Calculated properties

## Ba2CrTaO6 (Fm-3m)
r2SCAN+U results
spontaneous magnetization: 0.00 T

## Ba2PdTeO6 (Fm-3m)
r2SCAN results
spontaneous magnetization: 0.00 T